r2SCAN meta-GGA gives Y on Zr's site next to interstitial H in monoclinic ZrO2 (P21/c) (charge 0) (remark: such values missed their lab check, which had only other elements) an initial-state Zr 3d core-level binding energy shift relative to the pristine crystal for an atom 2.8 Å from the defect center of 0.10 eV, an initial-state Zr 3d core-level binding energy shift relative to the pristine crystal for an atom 3.1 Å from the defect center of 0.15 eV and an initial-state Zr 3d core-level binding energy shift relative to the pristine crystal for an atom 4.1 Å from the defect center of 0.02 eV. r2SCAN meta-GGA predicts that the v_O–Ga_Hf center in ordered Hf₀.₅Zr₀.₅O₂ (Pc) (polar orthorhombic polymorph, (001) planes occupied alternately by hafnium and zirconium, defect of net charge -3 at the oxygen position 2.04 to 2.14 Å from 2 Hf and 2.17 Å from 1 Zr) (remark: such values missed their lab check, which had only other elements) has an initial-state Zr 3d core-level binding energy shift relative to the pristine crystal for an atom 3.0 Å from the defect center of -0.57 eV, an initial-state Zr 3d core-level binding energy shift relative to the pristine crystal for an atom 3.2 Å from the defect center of -1.12 eV and an initial-state Zr 3d core-level binding energy shift relative to the pristine crystal for an atom 3.9 Å from the defect center of -0.63 eV.